Computed values

NaNbO2 (space group P-6m2, #187) by SevenNet-0 (machine-learned potential) -> highest zone-center phonon frequency of the computed cell 596.7 cm^-1, configurational energy (P63/mmc ordering taken as zero) 535.6 meV atom⁻¹
In2O6PbZn (space group P-6m2, #187) by DFT-PBE -> unit-cell edge length a 3.657 angstrom, c 11.86 angstrom, volumetric mass density 7.232 g/cm³, mean nearest-neighbour distance 2.097 angstrom
Al2CuNi (space group P4/mmm, #123) by MS2 -> electronic DOS in a window of about ±0.2 eV centered on the Fermi energy 0.234 states/eV per atom, Fermi-surface average of vF 8.899 10⁵ m/s
C5GeSi4 (space group R3m, #160) by DFT (LDA) -> me* 0.30 m_e
HfZrTi2O8 (space group I-4) by DFT-r2SCAN (remark: doubtful: it includes the strain energy of another functional's geometry) -> ΔEf -3.58 eV/atom
C3Hf8N3 (space group C2/m, #12), C2/m-type order, 33% pairs of dissimilar atoms by DFT-r2SCAN -> ΔEf -1.35 eV/atom
cubic BiLi3, (001) plane strained biaxially by -1.2% by PBE0@PBE -> theoretical smallest valence-to-conduction band gap at the same k-point 2.397 eV
Cr3Te4 (space group C2/m), no spin by DFT-PBE -> theoretical energy band gap 0.00 eV
La4P2O3 (space group P-6m2) by SevenNet-0+D3(BJ) (machine-learned potential) -> mean atomic volume 21.5 Å³ per atom
Fe2SSe (space group P21/m, #11) by DFT-PBEsol (remark: doubtful: it includes the strain energy of another functional's geometry) -> ΔEf -0.21 eV/atom
MoN3W2 (space group Imm2, #44), Imm2-type order, 42% pairs of dissimilar atoms by PET-OMAD-S (machine-learned potential) -> mean atomic volume 10.0 Å³ per atom
In2PAs (space group P-4m2), +3% biaxial strain in the (001) plane by LAK -> mean atomic volume 29.0 Å³ per atom